Calculated properties

v2-sregTM run on CaO6SeSn (space group P312) finished: m_h* (harmonic average over directions) = 3.905 mₑ
DFT (PBEsol) run on Lu2STe (space group R3m), in the unit cell of Sc2TeS (remark: without LO-TO splitting) finished: top zone-centre optical mode = 362 cm^-1
HSE06 hybrid DFT run on Tl2MnSnSe4 (space group I-42m), on the lattice of Tl2MnSnTe4 finished: maximum local spin moment = 4.524 μ_B
r2SCAN meta-GGA run on Fe3ReScTi (space group R3m) (remark: not the ground state; doubtful) finished: DOS within ~0.4 eV of E_F = 0.645 states/eV per atom, degree of spin polarisation around E_F = 19.92 %, largest normal-mode wavenumber at the simulation cell's Brillouin-zone center = 355.2 cm^-1, maximum local spin moment = 2.459 μ_B, ΔH_mix relative to ScTiFe4 (F-43m) and ScTiRe4 (F-43m) = 73.05 meV per atom
r2SCAN meta-GGA run on Al3As5In2 (space group I-4m2) finished: volume = 24.9 Å³/atom
MACE-MPA-0 (machine-learned potential) run on CGePbSn (space group P-4m2) finished: VRH shear modulus G = 20.37 GPa, Young's modulus (Voigt–Reuss–Hill average) = 54.73 GPa, elastic constant C11 = 85.41 GPa, elastic constant C12 = 34.10 GPa, elastic constant C13 = 50.15 GPa, elastic constant C33 = 86.93 GPa
PBE0 run on As3GaIn4P2 (space group R3m), pressurized to 3 GPa finished: computed E_g (direct) = 1.334 eV
vdW-DF-C09 run on TaTi2W3 (space group Cmmm) finished: volume = 16.0 Å³/atom